Calculated properties

Ba2YAlO5 (No. 74), in the Ba2InAlO5 lattice; SCAN0; calculated band gap 5.59 eV
BiTeS (No. 12); LDA; volume 29.2 Å³ per atom
Al2B3N5 (No. 160), under 10 GPa; r2SCAN; lattice constant a 2.756 Å; lattice constant c 33.91 Å; density 3.494 g/cm³; mean distance to the nearest neighbour 1.607 Å; shortest distance from N to its first shell of neighbours 1.509 Å; longest distance from N to its first shell of neighbours 1.855 Å
Cs2AuI (No. 123); PBEsol; static dielectric constant 8.4
ordered MgSe0.5Te0.5 (No. 122), -0.75% (100) biaxial strain; PBEsol (remark: without LO-TO splitting); highest zone-center phonon 301 cm⁻¹
BaCa2Ag (No. 123); MACE-MPA-0 (machine-learned potential); shear modulus (Hill average) 10.85 GPa; Young's modulus (Hill average) 27.44 GPa; elastic constant C11 40.19 GPa; elastic constant C12 7.05 GPa; elastic constant C13 11.83 GPa; elastic constant C33 33.56 GPa
hcp Ag (P63/mmc); LDA (remark: without LO-TO splitting); highest zone-center phonon 196 cm⁻¹
KTlTe2 (No. 140); HISS; electron effective mass 0.23 electron masses